First-principles data

[r2SCAN] wurtz-stannite Cu₂MgSiS₄, tantalum atom occupying a magnesium lattice site, 1/4 substitution: calculated widest gap near the Fermi level = 0.959 eV, calculated gap between filled and empty levels = 0.544 eV; vs experimental value: undoped Cu2MgSiS4 (orthorhombic, Pmn21): band gap = 3.2 eV
[r2SCAN] monoclinic WP₂, nitrogen atom occupying a phosphorus lattice site (6-fold site), 1/24 substitution: lattice constant a = 8.431 Å, lattice constant b = 3.183 Å, lattice constant c = 7.440 Å, mean distance from the doped site to its 6 nearest neighbours = 2.410 Å, change in volume per atom = -1.644 %
[PET-OMat-S (machine-learned potential)] Sn₂IrRhBa (P4/nmm), neutral iridium on the rhodium site, 30-atom simulation cell, with respect to the elemental phases: defect formation energy = 0.47 eV
[PET-OMAD-S (machine-learned potential)] SnBe₂GeP₄ (I-4): shear modulus (Hill average) = 50.00 GPa, Young's modulus (Hill average) = 124.0 GPa, elastic constant C11 = 127.1 GPa, elastic constant C12 = 55.77 GPa, elastic constant C13 = 55.65 GPa, elastic constant C33 = 128.6 GPa
[PET-OMAD-S (machine-learned potential)] Zn₃La₂Ba (P4/mmm) (remark: doubtful: it relaxed to a cell whose proportions differ from the given one's by over 8%): elastic constant C44 = 23.40 GPa, Poisson's ratio (Hill average) = 0.333, longitudinal speed of sound in a polycrystal = 3.084 km/s, transverse speed of sound in a polycrystal = 1.542 km/s, elastic Debye temperature = 171.8 K
[SOGGA11] Y₄AsSe₃ (I4/mmm), sulfur atom occupying a selenium lattice site (site 1 of 2), 1/12 substitution (remark: doubtful: it includes the strain energy of another functional's geometry): substitution energy = -0.14 eV
[HSE12] Ti₂TeSe₆ (C2/m), nanosheet, number of layers: 1: ionization energy = 5.80 eV
[HSE06] MoSi2-type Au2Al (I4/mmm), Zn substituting for Al, 1 in 16: density of states within about 0.4 eV of the Fermi level = 0.217 states/eV per atom